Calculations on a (001)-oriented MgScPt surface (space group Pnma, No. 62) (8.3 Å film) with PBEsol yield a N(E) within ~0.2 eV of E_F of 0.697 states/eV per atom.

With HSE06, we obtain for rhenium replacing tin in Cu2SnTe3 (space group Cm, No. 8) (1 in 5) a N(E) within ~0.4 eV of E_F of 0.112 states/eV per atom.

With PBEsol+DMFT, we obtain for a (110)-oriented TaCo8 surface (space group I4/mmm, No. 139) (10.6 Å film) a largest paramagnetic-state d-shell local moment at long times of 1.457 μ_B and a largest instantaneous d-electron local moment of 1.804 μ_B.

Calculations on tin replacing aluminum (site 1 of 2) in Sc9Al3O2 (space group P-3m1, No. 164) (1 in 6) with vdW-DF3-opt2 yield a N(E) within ~0.4 eV of E_F of 0.886 states/eV per atom.

With PBEsol, we obtain for a (0001)-oriented MgIn2As2 surface (space group P63/mmc, No. 194) (8.6 Å film) a surface energy γ of 0.8 J/m².

Calculations on LaFeGe2 (space group P21/m, No. 11) with r2SCAN yield an a-axis lattice constant of 4.450 Å, a b of 4.293 Å, a unit-cell parameter c of 8.332 Å, a density of 7.327 g/cc, a mean nearest-neighbour distance of 2.515 Å and an avg. distance from Ge to its 3 NNs of 2.485 Å.

Calculations on V5BGe3 (space group P63/mcm, No. 193) with SCAN+rVV10 yield a N(E) within ~0.4 eV of E_F of 0.685 states/eV per atom.

With PBEsol, we obtain for a (100)-oriented Ru3Co3Ni2Al4 surface (space group P2/m, No. 10) (18.2 Å film) a magnetization M of 0.2 Bohr magnetons per atom.